V2O5 (Pbam) by GLLB-SC -> CBM effective mass 1.25 m_0
Sc2Si4O11 (P-1), -1.6% uniaxial strain along [100] by r2SCAN+D3(BJ) -> CBM effective mass 1.55 m_0
Pb2SeTe, sheet, on the lattice of Sn2SeTe by DFT (LDA) -> CBM effective mass 0.13 m_0
filled β-cristobalite-type TaCsN2 (Fd-3m, cubic) by DFT (LDA) -> CBM effective mass 0.36 m_0
tetragonal TaLaO4 (I4_1/a, tetragonal), at 20 GPa by DFT-PBEsol -> CBM effective mass 1.69 m_0
keatite (SiO2), -1.5% uniaxial strain along [110] by DFT-PBEsol -> CBM effective mass 0.54 m_0; vs measured: SiO2 (amorphous): electron mass 0.5 m_e (film, tunnelling effective mass, thermally grown thin oxide, Fowler-Nordheim tunnelling)
Ag3AuHg2O8 (P-1), +2% uniaxial strain along [100], other dimensions held by DFT-PBEsol (remark: doubtful) -> CBM effective mass 1.30 m_0
orthorhombic Ag4ZnMgSi2S8 (Amm2, orthorhombic) by DFT-PBEsol -> CBM effective mass 0.20 m_0